First-principles data

protolytic elimination of CH3CHCH2 from Co(CH2CHCH2)(CO)3 + CH3OH to form Co(CH3O)(CO)3 in the gas phase by transition-state theory with Eckart tunneling on r2SCAN-D4//ωB97X-D3(BJ) (remark: the same calculation in ωB97M-V missed its lab check on rates; needs a change of spin, so may be far slower) → triplet-channel log₁₀[k_∞(100 °C)/(cm³ molecule⁻¹ s⁻¹)] -31.8, triplet-channel log₁₀[k_∞(200 °C)/(cm³ molecule⁻¹ s⁻¹)] -27.8, triplet-channel log₁₀[k_∞(300 °C)/(cm³ molecule⁻¹ s⁻¹)] -25.0, triplet-channel log₁₀[k_∞(400 °C)/(cm³ molecule⁻¹ s⁻¹)] -23.1
reaction Ir(EtCp)(cod)* + O* → Ir(cyclo[C(CHCH3)CHCHCHCH])(cod)* + OH* on Ir(111) precovered with 5.0 O per nm², 1.61 nm² cell, cod: 1,5-cyclooctadiene by optB88-vdW//rev-vdW-DF2 (remark: the same calculation in rev-vdW-DF2 missed its lab check on clean surfaces' barriers) → E_a relative to separately adsorbed reactants 1.05 eV
gas-phase dissociative electron attachment e⁻ + TiCl2(OMe)2 → TiCl(OMe)2 + Cl⁻ by r2SCAN-D4//ωB97X-D3(BJ) (remark: not checked against measurements) → minimum energy thermochemically required for the reaction at 0 K 0.85 eV
SiF2 adsorbed on hydroxylated m-HfO2(-111), 2.3 terminal + 2.3 bridging OH nm⁻², coverage 0.76 × 10¹⁴ cm⁻², molecular state by r2SCAN+rVV10 → shortest bond from adsorbate Si to surface Hf 2.82 Å, shortest bond from adsorbate F to surface Hf 2.46 Å, shortest bond from adsorbate Si to surface O 1.76 Å, largest Δd(Si-F) on adsorption 0.091 Å